We ran DFT (r2SCAN) on a neutral Cu self-interstitial in AlCu2Hf (space group #194) (32-atom cell) and found that its density of states within about 0.4 eV of the Fermi level is 0.317 states/eV per atom. We ran DFT (r2SCAN) on the TlHf2C MAX phase(10-10) surface (5.7 Å film) and found that its calculated band gap is 0.00 eV. We ran DFT (PBEsol) on Ta4Cr3C7 (space group R3) and found that its bulk modulus is 282 GPa. When AuNb4SiC2 (space group #187) is calculated with HSEsol, the calculated band gap is 0.00 eV. We ran hybrid DFT (HSE06) on the AlYMgGe2(11-20) surface (space group #156) (8.5 Å film) and found that its ionization potential is 3.96 eV. When a film with its surfaces parallel to the (001) planes of NaSbS2 (about 11 Å thick, with Ag for the outermost Na) is calculated with DFT (r2SCAN), the electron affinity is 4.66 eV. We ran EAM (force field) on Co4Pd5PtNi2 (space group P1) and found that its volume is 13.1 Å³/atom. We ran DFT (r2SCAN) on a neutral Si monovacancy (site 3 of 5) in Ge10Si5C (space group #1) (32-atom cell) and found that its density of states within about 0.4 eV of the Fermi level is 0.149 states/eV per atom. When a neutral Sr interstitial in Sr4RuGaO8 (space group Cmmm) (28-atom cell) is calculated with rMS-RPBEl (remark: not the ground state), the net spin moment of the cell is 4 μB and the largest spin moment on one atom is 1.426 μB. We ran DFT (PBEsol) on the AlAgZr(10-10) surface (space group #189) (5.9 Å film) and found that its density of states within about 0.2 eV of the Fermi level is 1.230 states/eV per atom. We ran MACE-MPA-0 (machine-learned potential) on neutral Nb on the Al site (next to 6 Al and 8 Ru) in Al5Ru7Nb2 (space group #10) (28-atom cell, from the pure elements) and found that its formation energy is 0.44 eV. When Si substituting for Ge in DyNi2Ge2 (space group I4/mmm) (25% Si) is calculated with HSE03, the density of states within about 0.4 eV of the Fermi level is 0.490 states/eV per atom, the spin polarisation near the Fermi level is -6.78 %, the net spin moment of the cell is 10.27 μB and the largest spin moment on one atom is 5.062 μB. We ran hybrid DFT (HSE06) on Mg2CdSe3 (space group Cc) and found that its mean distance from Mg to its 4 nearest neighbours is 2.574 Å. We ran DFT (PBEsol) on HfSc3Mg2 (space group #123) and found that its bulk modulus is 58 GPa. When the GaZnScCa(110) surface (space group #216) (4.9 Å film) is calculated with hybrid DFT (HSE06), the calculated band gap is 0.00 eV. When the Ti2HfSe(110) surface (space group #63) (9.9 Å film) is calculated with hybrid DFT (HSE06) (remark: doubtful: it includes the strain energy of another functional's geometry), the surface energy is 2.01 J/m2. When a neutral In monovacancy (site 2 of 3) in GaIn6ScN8 (space group #12) (32-atom cell, from the pure elements) is calculated with MACE-MPA-0 (machine-learned potential), the formation energy is 1.51 eV. We ran HISS on Ni3Pt4CoSi8 (space group #6) and found that its density of states within about 0.4 eV of the Fermi level is 0.173 states/eV per atom. When substitutional Cl on the O site (site 3 of 3) in Pb2RuLiO6 (space group #14) (1 in 24) is calculated with PBEsol+DMFT, the largest lasting moment of a d shell in the paramagnet is 0.967 μB and the largest instantaneous moment of a d shell is 1.853 μB. When substitutional Ag on the Fe site in L12 Pd3Fe (1 in 8) is calculated with DFT (PBEsol), the density of states within about 0.4 eV of the Fermi level is 0.933 states/eV per atom, the spin polarisation near the Fermi level is -39.60 % and the largest spin moment on one atom is 3.310 μB. We ran DFT (r2SCAN) on WRh2 (space group I41/amd) and found that its lattice constant a is 3.862 Å, its lattice constant c is 23.00 Å, its density is 15.09 g/cm³, its mean distance to the nearest neighbour is 2.692 Å and its shortest distance between two atoms is 2.691 Å. We ran DFT (PBEsol) on the (100) surface of FeIr2 (space group C2/m) (4.7 Å film) (remark: not the ground state) and found that its work function is 5.24 eV. When an atomically thin sheet of Pt3Ti2Se10 (space group #12) (2 layers) is calculated with r2SCAN+D3(BJ), the mean distance to the nearest neighbour is 2.512 Å, the height between the outermost atoms is 8.979 Å and the mean spacing of the layers is 5.787 Å. When NbRbI4Cl2 (space group #2) is calculated with DFT (LDA), the formation energy is -1.46 eV/atom. When substitutional Sn on the In site (11-fold site) in In2Pd (space group #12) (1 in 24) is calculated with DFT (r2SCAN), the lattice constant a is 6.328 Å, the lattice constant b is 12.78 Å, the lattice constant c is 6.301 Å, the mean distance from the doped site to its 11 nearest neighbours is 3.092 Å and the change in volume per atom is -0.083 %. We ran DFT (PBEsol) on a neutral Au vacancy in La2Rh2Au (space group Cmmm) (25-atom cell) and found that its density of states within about 0.4 eV of the Fermi level is 0.661 states/eV per atom. We ran HISS on a neutral B interstitial defect in Y2SiSe (space group #123) (32-atom cell) and found that its density of states within about 0.4 eV of the Fermi level is 0.183 states/eV per atom. When Ag substituting for Pd in MgPt5Pd2 (space group C2/m) (1 in 8) is calculated with DFT (PBEsol), the substitution energy is 0.24 eV. When the FeWV2(110) surface (space group #225) (4.2 Å film) is calculated with hybrid DFT (HSE06), the calculated band gap is 0.00 eV. When the AuMg2Ba(11-20) surface (space group #160) (7.2 Å film) is calculated with DFT (PBEsol), the surface energy is 0.63 J/m2. When an atomically thin sheet of NaH3O2 (space group #61) (2 layers) is calculated with HISS (remark: doubtful), the hole mass (harmonic mean over directions) is 5.886 m_e. When the Fe7Si(100) surface (space group #139) (9.8 Å film) is calculated with DFT (PBEsol), the mean distance to the nearest neighbour is 2.378 Å, the distance between the film's outermost nuclei is 7.950 Å and the shortest distance between two atoms is 2.334 Å.